Computed values

Q: What does r2SCAN+rVV10 give for the (331) surface of Li2PtPb (#216)?
A: The surface formation energy is 0.9 J/m2.

Q: What does r2SCAN give for the (100) surface of ZrIr5Al2 (#123)?
A: The surface formation energy is 2.8 J/m2.

Q: What does PBE give for the (001) surface of CsCeRh5As2 (#123) (terminated at a different atomic plane)?
A: The surface formation energy is 0.5 J/m2.

Task: estimate the r2SCAN result for the (103) surface of Ce3Ta2N6 (I4/mmm).
Answer: surface formation energy 1.4 J/m2

Q: What does r2SCAN give for the (101) surface of DyScS3 (#62)?
A: The surface formation energy is 0.8 J/m2.

Task: estimate the r2SCAN+rVV10 result for the (010) surface of marcasite-type OsAs2.
Answer: surface formation energy 1.9 J/m2

Q: What does r2SCAN+rVV10 give for the (103) surface of CsPtGe2Sb (#107)?
A: The surface formation energy is 0.5 J/m2.

Task: estimate the PBE result for the (001) surface of KCaAl6Si2 (#123).
Answer: surface formation energy 0.2 J/m2

Task: estimate the PBE result for the (331) surface of Y2PdCu (#225).
Answer: surface formation energy 1.1 J/m2

Q: What does r2SCAN give for the (110) surface of Mg5Pd4Pt2Hg (#99)?
A: The surface formation energy is 1.3 J/m2.

Task: estimate the r2SCAN result for the (10-10) surface of Sc2AlF9 (#164) (remark: may be polar).
Answer: surface formation energy 2.3 J/m2

Task: estimate the r2SCAN+rVV10 result for the (010) surface of MgH2F4 (Pmn21).
Answer: surface formation energy 0.3 J/m2

Q: What does PBE give for the (0001) surface of AcRu2 (#194) (terminated at a different atomic plane)?
A: The surface formation energy is 1.1 J/m2.

Q: What does r2SCAN give for the (110) surface of Y4Sn3 (I-43d)?
A: The surface formation energy is 1.3 J/m2.

Task: estimate the PBE result for the (001) surface of LaRuSi (P4/nmm).
Answer: surface formation energy 0.4 J/m2

Q: What does PBE give for the (010) surface of IrBe (#63)?
A: The surface formation energy is 2.2 J/m2.

Task: estimate the r2SCAN+rVV10 result for the (001) surface of Sc2Rh3Bi (#123).
Answer: surface formation energy 0.8 J/m2

Task: estimate the r2SCAN result for the (331) surface of Er2Pt (#225).
Answer: surface formation energy 1.1 J/m2

Q: What does PBE give for the (01-11) surface of La2ThN3 (P-3m1)?
A: The surface formation energy is 1.0 J/m2.

Task: estimate the PBE result for the (10-11) surface of LaAl2Ge2 (#164).
Answer: surface formation energy 0.6 J/m2

Q: What does r2SCAN give for the (211) surface of VMn (#221)?
A: The surface formation energy is 2.5 J/m2.

Q: What does r2SCAN+rVV10 give for the (110) surface of cubic perovskite KPaO3?
A: The surface formation energy is 1.2 J/m2.

Task: estimate the r2SCAN+rVV10 result for the (100) surface of ThN2H2 (#205) (remark: perhaps lowered by a distortion).
Answer: surface formation energy 1.0 J/m2

Task: estimate the r2SCAN result for the (130) surface of LiPdZn (#65).
Answer: surface formation energy 1.0 J/m2

Task: estimate the r2SCAN+rVV10 result for the (110) surface of L12 Pd3Pb.
Answer: surface formation energy 1.6 J/m2

Q: What does r2SCAN give for the (0001) surface of Pt5Sn (P-62m)?
A: The surface formation energy is 1.3 J/m2.

Task: estimate the r2SCAN result for the (20-1) surface of Li2Ac3Rh7 (#8).
Answer: surface formation energy 1.2 J/m2

Task: estimate the rev-vdW-DF2 result for the (103) surface of CaPb2I6 (I-4m2) (remark: perhaps lowered by a distortion).
Answer: surface formation energy 0.1 J/m2

Q: What does r2SCAN+rVV10 give for the (010) surface of protactinium monocarbide (#63)?
A: The surface formation energy is 0.9 J/m2.

Q: What does r2SCAN+rVV10 give for the (10-12) surface of ThAuSn (#186)?
A: The surface formation energy is 1.1 J/m2.

Q: What does r2SCAN give for the (110) surface of CaRu2B2 (#70)?
A: The surface formation energy is 1.8 J/m2.

Task: estimate the r2SCAN result for the (01-12) surface of TcPt3B (#156).
Answer: surface formation energy 1.6 J/m2